Task: estimate the r2SCAN result for the point defect Mn_Ni (next to 6 Fe and 6 Ni) in Fe2Ni7 (P-31m) (site fraction 1/21).
Answer: density of states within about 0.4 eV of the Fermi energy 0.882 states/eV per atom, spin polarization near the Fermi level -66.57 %, net spin magnetisation per cell 34.84 μB and highest spin moment of any atom 3.471 μB

Task: estimate the MS-PBEl result for WPd4Au (Pmmm) (remark: doubtful: it includes the strain energy of another functional's geometry).
Answer: formation energy from the elements -0.12 eV per atom

Task: estimate the HSE06+D3(BJ) result for an ultrathin sheet of In5Ga3Te4Se4 (Cm) (1L) (remark: doubtful).
Answer: EA 3.98 eV

Q: What does PBEsol give for a (010)-oriented CoPdNi3 surface (Cm) (7.6 Å slab)?
A: The surface energy per unit area is 2.42 J/m².

Task: estimate the HSE06 result for Ga4NPAs2 (I-42m).
Answer: formation energy from the elements -0.36 eV per atom

Task: estimate the PET-OMat-S (machine-learned potential) result for Ru5Ni3Ir3Co (Imm2).
Answer: average volume per atom 13.1 Å³ per atom

Q: What does r2SCAN+D3(BJ) give for TiSn2S6 (P-31m)?
A: The calculated energy band gap is 0.35 eV.

Q: What does PET-MAD-S 1.6 (machine-learned potential) give for W3S7O2 (Cmmm)?
A: The average volume per atom is 24.3 Å³ per atom.

Task: estimate the r2SCAN+D3(BJ) result for V2CS2 (P-3m1).
Answer: a 3.045 angstrom, unit-cell parameter c 8.328 angstrom, density 4.422 g cm⁻³, ⟨dNN⟩ 2.179 angstrom and mean interlayer d-spacing 8.328 angstrom

Q: What does r2SCAN+D3(BJ)-ATM give for a neutral P vacancy (next to 2 Al and 2 In) in In2GaAl3P6 (C2) (36-atom cell, from the pure elements)?
A: The formation energy E_f is 3.34 eV.

Task: estimate the HSE06 result for a (110)-oriented ZnGa4Al5 surface (P2/m) (8.1 Å slab).
Answer: workfunction 4.30 eV

Task: estimate the PBEsol result for NbW2Mo3 (Cmmm).
Answer: wavenumber of the lowest-lying optical phonon at the Brillouin zone centre (negative if imaginary) 148.0 cm^-1